First-principles data

When ZrO2:(Mg,Nb) in the polar Pca2₁ phase, on 6.25% and 12.5% of cation sites respectively (fully relaxed Zr26Nb4Mg2O64 supercell, one special quasi-random structure) is calculated with r²SCAN+rVV10, the mean Bader net atomic charge on niobium is 2.87 e, the mean Bader net atomic charge on zirconium is 2.69 e, the mean Bader net atomic charge on magnesium is 1.78 e and the mean Bader net atomic charge on oxygen is -1.33 e.